Computed values

As₂TeSeBr₂ [P1] by r2SCANh (remark: doubtful: it includes the strain energy of another functional's geometry) => energy relative to the Pm ordering with 46% unlike pairs 89.94 meV/atom
ScGaAl₂N₄ [Pm], ordered, space group Pm, 62% unlike pairs by HSE06 => energy relative to the Pm ordering with 46% unlike pairs -17.27 meV/atom
ZnAl₂SnN₄ [Pm], ordered, space group Pm, 62% unlike pairs by PET-OMat-S (machine-learned potential) => energy relative to the Pm ordering with 46% unlike pairs -1.929 meV/atom
HfTiZr2O2 [Cm] by HSE06 (remark: doubtful: it includes the strain energy of another functional's geometry) => energy relative to the Pm ordering with 46% unlike pairs -3.998 meV/atom